{"formula": "rutile tin dioxide", "sg": "P42/mnm", "case": "As_O defect, Δμ_i = 0 for all elements, relative to the elemental phases", "xc": "r2SCAN with HSE06 band edges", "remark": "an unsure finite-size correction; not checked against measurements", "defect formation energy at mid-gap [eV]": 3.40, "energetically most favorable charge state, Fermi level halfway between VBM and CBM [e]": 5}